DFT results

A Hf atom (bonded to 4 N and C, and to 2 O of the surface) of intact adsorbed Hf(NEtMe)4 on hydroxylated m-HfO2(-111) with terminal and bridging OH coverages of 2.3 and 2.3 nm⁻² (adsorbed at a surface density of 0.76 × 10¹⁴ per cm²) was studied in r2SCAN ΔSCF on r2SCAN+rVV10 geometries (remark: not checked against measurements; less sure for a transition metal in a compound), where its Hf 4f7/2 core-level shift with respect to Hf bound to 4 N in gas-phase TEMAH equals 0.78 eV, its initial-state part of the Hf 4f7/2 shift (relative to Hf bonded to 4 N in gaseous Hf(NEtMe)4) equals 1.81 eV and its final-state (screening) part of the Hf 4f7/2 shift (relative to Hf bonded to 4 N in gaseous Hf(NEtMe)4) equals -1.03 eV.